First-principles data

Compound, Symmetry, System, Method, Remark, Result
amorphous InGaZnO4, -, "O atom (bonded to 2 Ga and 2 Zn; to 1 Ga and 3 Zn without the defect; 2.36 Å from the defect) at interstitial H (charge -1; as H on metal; nearest metals Ga at 1.7 Å, Zn at 1.7 Å, Zn at 2.8 Å, Ga at 3.1 Å and Zn at 3.2 Å)", r²SCAN, such values missed their lab check; a learned potential made the glass; usually not the lowest form at this charge, C_Q(¹⁷O) -1.99 MHz; ηQ 0.32
amorphous Si3N4 with 4.3 NH2 and 4.3 NH per nm², -, "reaction N-H* + CoCp2 → N-Co(C5H5)* + CpH (CoCp2 = bis(cyclopentadienyl)cobalt), 1.16 nm² cell, gas at 10 Pa", transition-state theory on HSE06-D3(BJ)//r²SCAN+rVV10, r2SCAN+rVV10 missed its lab check on sticking probabilities; a lower path may exist; a spin crossing wasn't calculated; its edge-sharing tetrahedra may be unusually reactive; its electronic state is in doubt; one patch of a glass that a learned potential made; the slab has a lower form, "Arrhenius activation energy of the surface reaction starting from the adsorbed state at 250 °C 1.37 eV; log10 k_fwd (k_fwd in s⁻¹, adsorbed reactant) at 250 °C -1.8; log10 of the back-reaction rate constant in s⁻¹ at 250 °C 6.8; log10 of the reaction probability per impingement at T = 250 °C -12.1"
amorphous SiBCN with 8% H (modelled as Si28B24N54C8H10), -, "one N2 molecule, at one cell's bottleneck, in a ring of 8 Si, 3 B and 11 N atoms, centred 1.91 Å from the nearest atom of the undisturbed glass, closest contact N to H 2.21 Å", transition-state theory on r²SCAN+rVV10, "not checked against measurements; the glass is a bond-switching model; for the intact gas, which may also react with the glass; uncertain by an order of magnitude or more; a real film may be far more permeable", log10 P at 25 °C for that cell (dilute-gas permeability P in mol/(m·s·Pa)) -36.2; log10 P at 200 °C for that cell (dilute-gas permeability P in mol/(m·s·Pa)) -28.4; log10 P at 400 °C for that cell (dilute-gas permeability P in mol/(m·s·Pa)) -24.5
monoclinic HfO2, P21/c, "Zr on Hf's site, charge -1, spin 1/2, about C1 symmetry, nucleus: Zr with 7 O at 2.11 to 2.30 Å, part of the defect and with the most spin", DD-PBE0 on HSE06 geometries, "hardly checked against measurements for such a metal; much of the isotropic part may be the PAW potential's error; the isotropic part is numerically unsure by about 3 MHz; the orbital term is left out, and may be large; the isotropic part lacks core polarization", ⁹¹Zr Fermi contact term A_iso 87.4 MHz
clean (110)-oriented NiAl surface, -, "C atom (bonded to N and 3 C) of intact adsorbed tBuNH2, surface concentration Γ = 1.08 nm⁻²", PBEsol ΔSCF on r²SCAN+rVV10 geometries, not checked against measurements; the hole is probably overscreened in this small cell, "core-level C 1s binding-energy shift (relative to C bonded to N and 3 C in gaseous tBuNH2, after adding the adsorbate-free surface's work function) -0.04 eV"
SrSnO3 (perovskite), -, "(111) epitaxial film at a biaxial misfit strain of -2%, P21/c phase, pseudocubic axes chosen so that a ≤ b ≤ c", GGA-PBEsol, the same calculation in r2SCAN+rVV10 missed its lab check; r2SCAN+rVV10 missed a lab check of how strain shifts anatase's soft mode, soft-mode wavenumber along a 146 1/cm; wavenumber of the soft transverse optical phonon polarised along b 228 1/cm; soft-mode frequency along the c axis 228 1/cm; soft-mode share of the a-axis lattice permittivity 0.20; relative contribution of the soft mode to the lattice dielectric constant along b 0.15; Δε_soft/ε_ion along c 0.15
the reaction RuOF2* → RuOF* + F* on Ru(0001), -, -, rev-vdW-DF2, this method missed its lab check, forward activation barrier from the adsorbed reactant 0.21 eV; ETS relative to the gas-phase reactant -4.01 eV
"Ca-substituted ZnO in the zinc blende structure, with a Ca cation site fraction of 4.17%", -, "unstressed, disorder represented by a single Zn46Ca2O48 quasirandom cell", GGA-PBEsol, not checked against measurements, a-axis length 4.571 Å
a-SiO2, -, "one Ar atom, in the ring of 8 Si and 8 O forming one cell's limiting constriction, whose centre lies 2.03 Å from the nearest atom of the undistorted network, shortest contact 2.62 Å for Ar···O", transition-state theory on r²SCAN+rVV10, not checked against measurements; a learned potential made the glass; uncertain by an order of magnitude or more, log10 P at 25 °C for that cell (dilute-gas permeability P in mol/(m·s·Pa)) -34.2; log10 P at 200 °C for that cell (dilute-gas permeability P in mol/(m·s·Pa)) -26.8; log10 P at 400 °C for that cell (dilute-gas permeability P in mol/(m·s·Pa)) -23.0; log10 P at 900 °C for that cell (dilute-gas permeability P in mol/(m·s·Pa)) -19.2
gas-phase dissociative ionization e⁻ + AlMeCl → AlCl + CH3⁺ + 2 e⁻, -, -, ωB97M-V//ωB97X-D3(BJ), not checked against measurements, thermochemical onset at 0 K 11.06 eV
H-saturated 4H-SiC(0001) with single-bilayer steps, -, "reaction Cl(g) + H* → HCl(g) (abstraction by a radical) at a surface C atom at a step's edge, periodic surface cell, 2.62 nm²", HSE06-D3(BJ)//r²SCAN+rVV10 with a ωB97M-V cluster correction, r2SCAN+rVV10 missed its lab check on barriers; a barrierless path may exist; a higher saddle may lie on the way; other bonds change too, "ΔE‡ (from the start of the path) 0.86 eV; transition-state energy relative to the separated reactants -0.01 eV; reverse barrier relative to an intermediate state 0.46 eV; energetic span of the reaction path, desorption included (largest rise from any state to a later one) 0.88 eV"
N3≡Si• dangling bond near the Si3N4/GaN polar-face interfaces, -, "5.1 Å into amorphous Si3N4 from interface 2 (N face, (000-1), of GaN)", HISS, one site in one model; the same calculation in HSE06 missed its lab check, "spacing of the (q/q−1) and (q+1/q) charge transition levels, U_eff = ε(q/q−1) − ε(q+1/q), at q = 0 1.56 eV"